Compound	Space group	System	Theory	Result
CdIn2GeAs4	I-42m	-	MACE-MPA-0 (machine-learned potential)	elastic constant C44 28.92 GPa; Poisson's ratio (Hill average) 0.329; longitudinal speed of sound in a polycrystal 3.871 km/s; transverse speed of sound in a polycrystal 1.954 km/s; elastic Debye temperature 214.5 K
Mn3Sn2	Pnma	sheared by +5.4% between the [100] and [010] axes	N12	net magnetic moment 1.23 μB per atom